{"formula": "Li2ClF", "sg": "P4/mmm", "xc": "LDA", "remark": "doubtful", "hole mass (harmonic mean over directions) [m_e]": 0.855}
{"formula": "rock-salt CaSe", "sg": "Fm-3m", "xc": "PBEsol", "hole mass (harmonic mean over directions) [m_e]": 0.378, "shear modulus (Hill average) [GPa]": 35.06, "Young's modulus (Hill average) [GPa]": 86.02, "elastic constant C11 [GPa]": 119.6, "elastic constant C12 [GPa]": 18.89}